DFT results

Task: estimate the SCAN result for Ga2NAs (space group P3m1) (-0.5% (10-10) biaxial strain).
Answer: calculated E_gap 0.00 eV

Task: estimate the r2SCAN meta-GGA result for ScIn2Fe3O9 (space group Cmc21).
Answer: total magnetic moment per atom 0.00 μB/atom

Q: What does DFT (PBEsol) give for InCuO (space group Cmme) (at 6 GPa)?
A: The mean atomic volume is 14.5 Å³/atom.

Q: What does DFT (PBE) give for ZnSnH6 (space group Imma)?
A: The density ρ is 2.654 g/cm³, the avg. NN distance r_NN is 1.831 Å, the lattice parameter along the a axis is 6.560 Å, the b-axis lattice constant is 7.338 Å, the lattice parameter c is 9.887 Å and the average of the 6 shortest interatomic distances from the Sn site is 1.891 Å.

Task: estimate the B3LYP result for SnSe2O6 (space group Pa-3).
Answer: calculated minimum direct energy gap 4.623 eV

Q: What does DFT (PBEsol) give for Fe2CoCu (space group P4/mmm)?
A: The density ρ is 8.832 g/cm³ and the avg. NN distance r_NN is 2.496 Å.

Q: What does DFT-LDA give for HfPdGe2Si2 (space group C2) (at 5 gigapascals)?
A: The mean atomic volume is 15.1 Å³/atom.

Q: What does HSEsol give for a sheet of HfTi2Se6 (remark: doubtful: the step to a band edge, which was taken from another method's bands, may not hold here)?
A: The ionization potential is 5.38 eV.

Q: What does HSE03 give for a sheet of Sc2Se2Te (-1.5% biaxial strain in its plane) (remark: doubtful)?
A: The ionization potential is 5.63 eV.

Task: estimate the r2SCAN meta-GGA result for HfTa3O8 (space group C2/m).
Answer: density of states within about 0.4 eV of the Fermi energy 0.403 states/eV per atom

Q: What does DFT-LDA give for NiAl3 (space group R-3m)?
A: The density of states within about 0.2 eV of the Fermi energy is 0.296 states/eV per atom and the Fermi-surface average of v_F is 6.907 10⁵ m/s.

Task: estimate the DFT (PBEsol) result for HfCo2 (space group Fd-3m).
Answer: lowest optical phonon frequency at Γ (imaginary shown as negative) 109.3 1/cm